{"compound": "Cr2 Mg3 O9", "space_group": "Cmcm", "method": "r2SCAN meta-GGA", "magnetization M [Bohr magnetons per atom]": 0.0}
{"compound": "N1 Sb1 Ti2", "space_group": "Cmcm", "method": "r2SCAN meta-GGA", "magnetization M [Bohr magnetons per atom]": 0.0}
{"compound": "Cu6 F24 Li1 Tl8 Y1", "space_group": "Pm-3", "method": "DFT (PBEsol)", "magnetization M [Bohr magnetons per atom]": 0.1}
{"compound": "Ga5 Li6 N7", "space_group": "R3m", "method": "r2SCAN meta-GGA", "magnetization M [Bohr magnetons per atom]": 0.0}
{"compound": "Ag2 Hf6 Os5", "space_group": "I4/mmm", "method": "r2SCAN meta-GGA", "magnetization M [Bohr magnetons per atom]": 0.0}
{"compound": "Mg3Zr9O2", "space_group": "P321", "method": "r2SCAN meta-GGA", "magnetization M [Bohr magnetons per atom]": 0.0}
{"compound": "NiRu15Si16", "space_group": "Fm-3m", "method": "r2SCAN meta-GGA", "magnetization M [Bohr magnetons per atom]": 0.0}
{"compound": "Ag7 Al1 Hg4 Mo1 Se8 Sn3 Te8", "space_group": "P1", "method": "r2SCAN+rVV10", "magnetization M [Bohr magnetons per atom]": 0.0}
{"compound": "Ag2 Ge1 S3", "space_group": "Cmc21", "method": "HSE06 hybrid DFT", "magnetization M [Bohr magnetons per atom]": 0.0}
{"compound": "Mn1 Ni24 O30 Zn5", "space_group": "C2/m", "method": "r2SCAN+U", "magnetization M [Bohr magnetons per atom]": 0.0}
{"compound": "Al4 Ba1 La4 Li10 O20 Si1", "space_group": "Cm", "method": "PBE0", "magnetization M [Bohr magnetons per atom]": 0.0}
{"compound": "Zn2(CO3)(OH)2", "space_group": "P21/c", "method": "r2SCAN meta-GGA", "magnetization M [Bohr magnetons per atom]": 0.0}
{"compound": "Ra5Hg4As2", "space_group": "P-3m1", "method": "r2SCAN+D4", "magnetization M [Bohr magnetons per atom]": 0.0}
{"compound": "Co1 La2", "space_group": "Pnma", "method": "r2SCAN meta-GGA", "magnetization M [Bohr magnetons per atom]": 0.0}
{"compound": "Ba1 Rh5 Sb3", "space_group": "Cmcm", "method": "r2SCAN+rVV10", "magnetization M [Bohr magnetons per atom]": 0.0}
{"compound": "Fe4 P4 Re3 W1", "space_group": "Pmc21", "method": "r2SCAN meta-GGA", "magnetization M [Bohr magnetons per atom]": 0.0}
{"compound": "Cs1 F2 Rb1", "space_group": "Pnma", "method": "r2SCAN meta-GGA", "magnetization M [Bohr magnetons per atom]": 0.0}
{"compound": "SmCo2Ge2", "space_group": "I4/mmm", "method": "r2SCAN meta-GGA", "remark": "4f moments left out", "magnetization M [Bohr magnetons per atom]": 0.0}
{"compound": "Bi2 Mg1 O6", "space_group": "P-31m", "method": "HSE06 hybrid DFT", "magnetization M [Bohr magnetons per atom]": 0.0}
{"compound": "CaLaTl2", "space_group": "Fm-3m", "method": "r2SCAN meta-GGA", "magnetization M [Bohr magnetons per atom]": 0.0}
{"compound": "Mn2Fe2Rh5Hg3", "space_group": "Pmm2", "method": "r2SCAN meta-GGA", "remark": "the magnetic order is undecided", "magnetization M [Bohr magnetons per atom]": 1.5}
{"compound": "Al3 Nb1 O12 P2", "space_group": "P2/c", "method": "r2SCAN meta-GGA", "magnetization M [Bohr magnetons per atom]": 0.0}
{"compound": "Al1 B1 Ca1 O4", "space_group": "Pnma", "method": "PBE0", "magnetization M [Bohr magnetons per atom]": 0.0}
{"compound": "Al1 Be1 F7 Mg1", "space_group": "Cmce", "method": "HSE06 hybrid DFT", "magnetization M [Bohr magnetons per atom]": 0.0}
{"compound": "Cu1 Mg1 O4 V1", "space_group": "Cmcm", "method": "r2SCAN+U", "magnetization M [Bohr magnetons per atom]": 0.0}
{"compound": "In1 Se1 Ta4 W4", "space_group": "I4mm", "method": "DFT (PBEsol)", "magnetization M [Bohr magnetons per atom]": 0.0}
{"compound": "B1 N1", "space_group": "Fmm2", "method": "r2SCAN+rVV10", "magnetization M [Bohr magnetons per atom]": 0.0}
{"compound": "Li2 Se12 Ta7", "space_group": "P-31m", "method": "r2SCAN meta-GGA", "remark": "the magnetic order is undecided", "magnetization M [Bohr magnetons per atom]": 0.1}
{"compound": "Cr1 O48 Ta16 Zn7", "space_group": "Cmmm", "method": "r2SCANh", "remark": "the magnetic order is undecided", "magnetization M [Bohr magnetons per atom]": 0.1}
{"compound": "ZrTi15O32", "space_group": "I-4m2", "method": "r2SCAN meta-GGA", "magnetization M [Bohr magnetons per atom]": 0.0}
{"compound": "Ir8 O1", "space_group": "R-3m", "method": "r2SCAN meta-GGA", "magnetization M [Bohr magnetons per atom]": 0.0}
{"compound": "Al2 Ba1 Be1 Mg1 N4", "space_group": "P42/m", "method": "r2SCAN meta-GGA", "magnetization M [Bohr magnetons per atom]": 0.0}